Ba2LuBiO6 [Fm-3m] by HSE -> magnetization M 0.00 μB/atom
rhombohedral Ge1 Mn2 Rh4 Sn1 [R-3m, no. 166] by r²SCAN -> magnetization M 1.25 μB/atom
YBi2O4Cl [P4/mmm] by optB86b-vdW -> magnetization M 0.00 μB/atom
rhombohedral Ca1 Ni1 O3 [R-3, no. 148] by r²SCAN -> magnetization M 0.00 μB/atom
orthorhombic La3 Si4 [Immm, no. 71] by GGA-PBEsol -> magnetization M 0.00 μB/atom
tetragonal dipotassium hexafluorostannate [P42/mnm, no. 136] by r²SCAN -> magnetization M 0.00 μB/atom
trigonal As1 Sn1 Tl1 [P3m1, no. 156] by r²SCAN -> magnetization M 0.00 μB/atom
Na2CdSn [P4/nmm] by r2SCAN+rVV10 -> magnetization M 0.00 μB/atom